Computed values

monoclinic Br6InY (C2, no. 5) by r²SCAN+D3(BJ) => volume 33.0 Å³ per atom
WGe2 (I4/mmm), -2% biaxial strain in the (001) plane by WC+SOC => density of states within about 0.2 eV of the Fermi level 0.304 states/eV per atom, mean Fermi velocity 4.754 10⁵ m/s
monoclinic Ba3C8Sr (C2, no. 5) by HSE06 (remark: doubtful: it includes the strain energy of another functional's geometry) => energy of mixing from BaC2 and SrC2 in the C2/c structure 3.902 meV/atom
tetragonal AuCuZr2 (P4/mmm, no. 123) by r2SCAN => resistivity times mean free path, ρλ (along c) 9.011 10⁻¹⁶ Ω m²
tetragonal Rh3Ti2Y (P4/mmm, no. 123) by SCAN => formation energy -0.91 eV per atom
rhombohedral CdMgS2 (R-3m, no. 166) by HSE06 => calculated band gap 2.24 eV
tetragonal Ag2AuCaY2 (I4mm, no. 107) by r2SCAN => density 7.314 g/cm³, mean distance to the nearest neighbour 3.086 Å, lattice constant a 5.114 Å, lattice constant c 21.90 Å, mean distance from the Ag site to its first shell of neighbours 3.335 Å
orthorhombic AlSiYZn2 (Imm2, no. 44) by PBEsol => longitudinal speed of sound in a polycrystal 5.409 km/s, transverse speed of sound in a polycrystal 2.939 km/s, elastic Debye temperature 378.3 K
monoclinic H4Rb4SSe2Te (Cm, no. 8) by r2SCAN => density 3.036 g/cm³, mean distance to the nearest neighbour 2.048 Å, lattice constant a 9.374 Å, lattice constant b 11.00 Å, lattice constant c 7.780 Å, β of the conventional cell 115.2 °
monoclinic AgCuMgSe2 (P2/c, no. 13) by r2SCAN => mean electronic relative permittivity 6.682, long-wavelength refractive index (mean over directions) 2.585
monoclinic CdMgSSe (Pm, no. 6) by r2SCAN => static dielectric constant 7.9
cubic IrMgScSn (F-43m, no. 216) by PBEsol (remark: without LO-TO splitting) => highest zone-center phonon 304 cm⁻¹